Ti4Cd4InB6 (P3m1) by DFT-PBEsol => crystallographic density Dx 6.86 g/cm3, E_compound − E_competing phases 37 meV per atom, density of states at the Fermi energy 0.37 per eV per atom
LiCuO2 (P-1) by r2SCAN+U+rVV10 => crystallographic density Dx 4.30 g/cm3, E_compound − E_competing phases 39 meV per atom